Formula	Symmetry	Case	Functional	Remark	Result
Pt(111)/a-HfO2/Pt(111)	-	Pt atom (bonded to 9 Pt at 2.67 to 2.92 Å and 1 Hf at 3.44 Å; in the electrode's outer plane) in a stack	r2SCAN	one small model of the interface; the stack has a lower, rebuilt form	Pt Bader charge (ground state) -0.13 e
one Pt atom on free-standing graphene with a six-atom hole (one ring) whose 6 rim atoms are replaced by N	-	where it lands	r²SCAN+rVV10	-	Bader charge of Pt 0.53 e; shortest Pt–N interatomic distance 2.10 Å
Pt on free-standing pristine 1L 1H-MoS2 under +2% biaxial strain (tensile)	-	in its adsorbed configuration	r²SCAN+rVV10	-	Bader charge of Pt 0.09 e; Hirshfeld spin population of Pt, N↑ − N↓ 0.00 μ_B; total magnetic moment 0 μ_B; shortest Pt–S interatomic distance 2.29 Å; shortest Pt–Mo interatomic distance 2.68 Å
HfN	Fm-3m	Pt on N's site	r2SCAN	-	Bader charge on Pt -1.94 e; μ(Pt) 0.0 μ_B; defect relaxation volume 17.7 Å³; d_min(Pt-Hf) 2.48 Å
pristine Pt(111)	-	surface Pt atom (bonded to 9 Pt, and to Si of the adsorbate; 0.2 Å above the adsorbate-free surface's top heavy atom) beside reacted SiMe3Cl (split into C3H9Si (on Pt) and Cl (on Pt)), coverage 0.94 × 10¹⁴ cm⁻²	r²SCAN on r²SCAN+rVV10 geometries	other products may be lower	Pt Bader charge (ground state) -0.51 e; Bader charge on core-ionised Pt, counting the hole's positive charge -0.40 e
one Pt atom on suspended single-layer 1H-WSe2 with a vacancy cluster of one W plus three nearest-neighbour Se atoms, cut from the top face	-	landing site when arriving from above	r²SCAN+rVV10	-	Bader charge of Pt -0.39 e; Hirshfeld spin population of Pt, N↑ − N↓ 0.00 μ_B; total magnetic moment 0 μ_B; shortest Pt–Se interatomic distance 2.43 Å; shortest Pt–W interatomic distance 2.87 Å
Pt single atom + V_S(top) in free-standing 1H-TaS2 monolayer	-	initial adsorption site, atom arriving from below	rev-vdW-DF2	-	Bader charge of Pt -0.24 e; Hirshfeld spin population of Pt, N↑ − N↓ 0.00 μ_B; total magnetic moment 0 μ_B; shortest Pt–S interatomic distance 2.30 Å; shortest Pt–Ta interatomic distance 2.64 Å
titanium(III) nitride	Fm-3m, #225	interstitial Pt diffusion	r2SCAN	-	net atomic charge of Pt from Bader analysis, lowest-energy state -1.30 e; Pt magnetic moment in the lowest-energy configuration 0.0 μ_B; relaxation volume in the lowest-energy state 27.3 Å³; d_min(Pt-Ti) in the lowest-energy configuration 2.34 Å; d_min(Pt-N) in the lowest-energy configuration 2.94 Å
sapphire (aluminium oxide)	-	Pt interstitial, charge 0, atom: Pt with 3 O at 1.91 to 2.37 Å and 4 Al at 2.20 to 2.43 Å, part of the defect	r2SCAN	-	net Bader charge on Pt in the ground state -0.53 e
Pt(111)/a-SiO2/Pt(111)	-	Pt atom (bonded to 9 Pt at 2.69 to 2.83 Å; in the electrode's outer plane) in a stack	r2SCAN	one small model of the interface; the stack has a lower, rebuilt form	Pt Bader charge (ground state) -0.02 e
RuAl	Pm-3m	Pt migration by the vacancy mechanism, on Ru's site, paired with a vacancy of Ru	r2SCAN	-	Bader atomic charge of platinum in the transition-state configuration -1.91 e; magnetic moment of Pt at the transition state 0.0 μ_B; saddle-point relaxation volume 4.3 Å³; closest Pt-Al contact in the saddle-point configuration 2.40 Å
single Pt adatom on free-standing monolayer h-BN with one B monovacancy under 4% biaxial tensile strain	-	in its adsorbed configuration	r²SCAN+rVV10	-	Bader charge of Pt 0.80 e; Hirshfeld spin population of Pt, N↑ − N↓ 0.57 μ_B; total magnetic moment 1 μ_B; shortest Pt–N interatomic distance 1.91 Å
one Pt atom on free-standing monolayer 1T-PtS2 with one S vacancy in the upper face	-	where it lands from above	r²SCAN+rVV10	-	Bader charge of Pt -0.03 e; Hirshfeld spin population of Pt, N↑ − N↓ 0.00 μ_B; total magnetic moment 0 μ_B; minimum Pt-Pt distance 2.53 Å